Simulation summary

[WC] hexagonal CuAlBi (P63mc) (remark: doubtful: it includes the strain energy of another functional's geometry): E_f = 0.13 eV per atom
[r2SCAN+SOC] Ta4CN3 (P2/m): E_f = -1.10 eV per atom
[DD-PBE0] Pb4ZnS5 (I4), on the lattice of Pb4CdS5: calculated lowest direct bandgap = 1.786 eV
[r2SCAN+D3(BJ)] orthorhombic calcium trisulfide (Aea2): volume = 21.8 Å^3/atom
[r²SCAN] tetragonal GaAlPSb (P-4m2), at 1.5 GPa: unit-cell edge length a = 4.075 Å, unit-cell parameter c = 11.56 Å, ρ_calc = 4.317 g/cc, mean distance to the closest neighbouring atom = 2.453 Å, shortest Sb–neighbor distance in the first coordination shell = 2.585 Å, longest center-to-vertex distance in the Sb coordination polyhedron = 2.601 Å
[GGA-PBEsol] orthorhombic InGa4As2Sb3 (Imm2): volume = 27.2 Å^3/atom
[PBE0] tetragonal CsRbCa2Sb2 (P4mm): calculated lowest direct bandgap = 2.932 eV
[HSE] orthorhombic LaAuZn2Si (Imm2): DOS near EF (about ±0.2 eV) = 0.301 states/eV per atom